Q: What does PET-MAD-S 1.6 (machine-learned potential) give for RbCl$_{2}$F [P4/mmm]?
A: The G$_{Hill}$ is 6.58 GPa, the Hill-averaged Young's modulus is 17.96 GPa, the elastic modulus C$_{11}$ is 32.01 GPa, the elastic modulus C$_{12}$ is 14.64 GPa, the elastic modulus C$_{13}$ is 6.63 GPa and the elastic modulus C$_{33}$ is 90.93 GPa.

Q: What does SG4 give for a (100)-cut slab of Pd$_{8}$CuIn$_{2}$ (about 13 Å thick, orientation given in the ordered crystal's axes, with tin in place of the outermost indium)?
A: The vacuum work function is 4.4 eV.

Task: estimate the HSE06 result for a neutral sulfur vacancy (VS) in CsFeS$_{2}$O$_{8}$ [P$\bar{3}$] (supercell size: 36 atoms) (remark: not the ground state).
Answer: average nearest-neighbor outward relaxation at the defect site -0.229 Å and maximum change in position of a host atom 1.419 Å

Task: estimate the HSEsol result for Fe$_{6}$CoPt$_{2}$Ni [P4mm].
Answer: mean density of states in a window of roughly ±0.2 eV centred on E$_{F}$ 0.365 states/eV per atom, spin polarization ratio near the Fermi energy -43.50 % and largest atomic spin magnetic moment 3.507 Bohr magnetons

Task: estimate the r2SCAN result for HfZrTi$_{3}$N$_{5}$ [R3m].
Answer: ΔE$_{f}$ -1.9 eV atom⁻¹

Q: What does PBEsol+DMFT give for bismuth replacing antimony (BiSb) (next to 3 Cr and 3 Fe) in CrFe$_{3}$Sb$_{4}$ [P$\bar{3}$m1] (1 out of 16)?
A: The largest long-lived d-shell local moment in the paramagnetic state is 3.527 Bohr magnetons and the largest instantaneous d-shell magnetic moment is 3.748 Bohr magnetons.

Q: What does r2SCAN give for a neutral gold vacancy (VAu) in SrAuSi [P3m1] (pure-element reservoirs, 54-atom supercell)?
A: The ΔE$_{f}$ is 2.4 eV.

Q: What does PBEsol give for a neutral Sr vacancy in Sr2Ca6IrPd [Fm-3m] (30-atom cell)?
A: The mean density of states in a window of roughly ±0.4 eV centred on E$_{F}$ is 0.728 states/eV per atom.

Task: estimate the HSE06 result for Cu substituting for Ag in Au3Ag [Cmmm] (1 in 8).
Answer: ΔE$_{sub}$ 0.1 eV

Q: What does PET-OMat-S (machine-learned potential) give for Ba2SeH2 [P-3m1]?
A: The ΔE$_{f}$ is -1.1 eV atom⁻¹.

Task: estimate the HISS result for TaW2MoSi8 [C2/m].
Answer: mean density of states in a window of roughly ±0.4 eV centred on E$_{F}$ 0.159 states/eV per atom

Task: estimate the MS0 result for Lu substituting for Ir in Nb3Ir [Pm-3n] (6.25% Lu).
Answer: mean density of states in a window of roughly ±0.4 eV centred on E$_{F}$ 0.697 states/eV per atom

Task: estimate the r2SCAN+SOC result for PdAuNiSn$_{2}$ [P3m1].
Answer: mean density of states in a window of roughly ±0.4 eV centred on E$_{F}$ 0.354 states/eV per atom

Task: estimate the r2SCAN+rVV10 result for Zr$_{8}$Pd$_{5}$Pt$_{3}$Sn$_{2}$Ge$_{2}$Si$_{4}$ [Cm].
Answer: harmonic average of the effective mass of holes over crystal directions 0.503 m₀ and mixing enthalpy with respect to Pm Zr$_{4}$Pt$_{4}$SnGeSi$_{2}$ and Pm Zr$_{4}$Pd$_{4}$SnGeSi$_{2}$ -0.931 meV atom⁻¹

Task: estimate the HSE06 result for neutral antisite arsenic on the nickel sublattice (AsNi) in SrNi$_{2}$As$_{2}$O$_{8}$ [R$\bar{3}$] (supercell size: 52 atoms) (remark: doubtful: the moment doesn't fit the electron count, so bands are partly filled on this k-mesh).
Answer: computed largest gap near E$_{F}$ 4.218 eV, computed ε(lowest unoccupied) − ε(highest occupied) 0.000 eV, cell spin magnetic moment 13.25 Bohr magnetons and largest atomic spin magnetic moment 1.726 Bohr magnetons

Task: estimate the PBEsol result for a (11$\bar{2}$0) slab of ordered LaAs$_{0.5}$Sb$_{0.5}$ [P6$_{3}$/mmc] (11.0 Å thick).
Answer: mean density of states in a window of roughly ±0.2 eV centred on E$_{F}$ 0.360 states/eV per atom